rhombohedral V3Mn2Al2 (space group R-3m) by GGA-PBEsol => net magnetic moment μ 0.13 Bohr magnetons per atom
tetragonal ordered NaMo0.5W0.5In2F6 (space group I4/mmm) by r²SCAN (remark: doubtful: two programs disagree under PBEsol) => net magnetic moment μ 0.10 Bohr magnetons per atom